Q: What does HSE06+D3 give for GaAlAs2 [R3m]?
A: The calculated band gap Eg is 1.93 eV.

Q: What does the study of adsorption in BEEF-vdW (on RPBE's structures) give for the (112) facet of TiGaAl2 [I4/mmm] (slab: large)?
A: The Bayesian error estimate σ for the adsorption energy of hydrogen (BEEF-vdW) is 0.07 eV, the Bayesian error estimate σ for the adsorption energy of nitrogen (BEEF-vdW) is 0.35 eV and the σ_BEEF-vdW(ΔE_ads(H) − ΔE_ads(N)) is 0.30 eV.

Q: What does r2SCAN+U give for rhombohedral LaGaO3?
A: The density is 7.23 g/cm^3 and the decomposition energy ΔEd (compound minus competing phases) is -15 meV atom⁻¹.
In experiments on LaGaO3 (perovskite, Pnma), the density is 7.208 g/cm³ (from unit-cell volume).

Task: estimate the DFT-r2SCAN result for PtCu2Be8Zn [P-4m2].
Answer: G-modulus 135 GPa and Young's modulus (Y) 313 GPa

Q: What does r2SCAN+U+rVV10 give for NiReAsO7 [P-3]?
A: The cell volume per atom is 11.9 Å³/atom.

Task: estimate the DFT-HSE06 result for TlLaO3 [Pnma].
Answer: calculated minimum vertical gap between the valence and conduction bands 1.94 eV and calculated band gap in the presence of spin-orbit coupling 1.91 eV

Task: estimate the DFT-r2SCAN result for Nb5Pd5Te2 [P-4m2].
Answer: calculated band gap Eg 0.00 eV

Q: What does DFT-r2SCAN give for Ni4CoTe8 [P-3m1]?
A: The density is 7.65 g/cm^3, the decomposition energy ΔEd (compound minus competing phases) is 14 meV atom⁻¹, the cohesive energy (E_coh) is 3.39 eV atom⁻¹ and the electronic density of states at the Fermi level N(EF) is 0.51 per eV per atom.